Simulation summary

formula & space group & case & measured & functional & remark & result \\
\hline
AgBr$_{3}$Na$_{2}$ & P4/nmm & - & - & optB86b-vdW & - & theoretical density 4.03 g/cm^3; formation energy with respect to competing phases 42 meV/atom \\
B$_{3}$Rh$_{7}$ & P6$_{3}$mc & - & - & DFT (r2SCAN) & - & total magnetic moment per atom 0.0 Bohr magnetons per atom \\
BeSO$_{4}$·4H$_{2}$O & I-4c2 & - & density = 1.71 g/cm³ (283 K, printed as specific gravity) & r2SCAN+rVV10 & - & theoretical density 1.76 g/cm^3; cohesive energy 4.10 eV/atom \\
MgZnP4 & Pc & - & - & r2SCANh & - & mean atomic volume 21 Å³/atom \\
Ra6Ni2O9 & I4/m & - & - & r2SCAN+U & - & formation energy from the elements -2.2 eV/atom \\
titanite-type MnO$_{5}$Si$_{2}$ & - & - & - & r2SCAN+U & - & total magnetic moment per atom 0.0 Bohr magnetons per atom \\
Cu$_{3}$Ir$_{4}$Os & P-6m2 & - & - & DFT (r2SCAN) & - & formation energy from the elements 0.1 eV/atom \\
Ba$_{4}$BiO$_{8}$Pb & P2/m & - & - & DFT (r2SCAN) & - & theoretical density 7.13 g/cm^3; formation energy with respect to competing phases 72 meV/atom; cohesive energy 4.72 eV/atom; DOS(E$_{F}$) 0.14 per eV per atom \\
Cl$_{6}$FeW & C2/c & - & - & r2SCAN+U+rVV10 & the magnetic order is undecided & total magnetic moment per atom 0.2 Bohr magnetons per atom \\
Al$_{3}$Mo$_{2}$Ti$_{7}$ & I4/mmm & (001)-oriented surface & - & DFT (r2SCAN) & - & surface formation energy 1.9 J m⁻² \\
AsMnNY & Pmmn & - & - & DFT (r2SCAN) & - & theoretical density 4.74 g/cm^3; formation energy with respect to competing phases 325 meV/atom; cohesive energy 4.63 eV/atom; DOS(E$_{F}$) 0.73 per eV per atom \\
Li2NiMnTi2O8 & C2/m & - & - & r2SCAN+U & - & theoretical density 4.07 g/cm^3; formation energy with respect to competing phases 25 meV/atom \\
LiSrAs & Pnma & - & - & DFT (r2SCAN) & - & ion-clamped dielectric constant (r²SCAN) 7.64 \\
Fe2VO5F & Pmn21 & - & - & r2SCAN+U & - & mean atomic volume 10 Å³/atom \\
AgPbY & P-62m & - & - & DFT (r2SCAN) & - & mean atomic volume 25 Å³/atom \\
AgCl$_{4}$Cu & P2/c & - & - & r2SCAN+D4 & the magnetic order is undecided & total magnetic moment per atom 0.0 Bohr magnetons per atom \\
AgCu3TiS4 & P-43m & - & - & DFT (r2SCAN) & - & ion-clamped dielectric constant (r²SCAN) 7.55 \\
Cr$_{2}$Se$_{6}$V$_{3}$ & P-31m & - & - & hybrid DFT (HSE06) & - & calculated min. direct gap 0.76 eV \\
O$_{11}$Ti$_{8}$ & Cm & - & - & r2SCAN+U & - & calculated band gap E$_{g}$ 0.0 eV \\
magnesium metaphosphate & C222 & - & MgP2O6 (amorphous): density = 2.43 g/cm³ (melt-quenched glass) & hybrid DFT (HSE06) & - & calculated min. direct gap 7.02 eV; theoretical density 2.33 g/cm^3; formation energy with respect to competing phases 63 meV/atom \\
LiZnVO4 & I-4 & - & - & hybrid DFT (HSE06) & - & calculated min. direct gap 5.21 eV \\
hematite (ferric oxide) & - & - & saturation moment per atom = 0.002 μB (α (hematite), in a saturating field, along perpendicular to [111], weak ferromagnetic moment of canted antiferromagnet) & hybrid DFT (HSE06) & - & total magnetic moment per atom 0.0 Bohr magnetons per atom \\
CsCaThF7 & Amm2 & - & - & r2SCAN+U ΔSCF estimate & - & estimated depth of the Eu²⁺ 5d level below the conduction band minimum -0.03 eV \\
Na2MnO2 & Immm & - & - & r2SCANh & - & calculated band gap E$_{g}$ 1.9 eV \\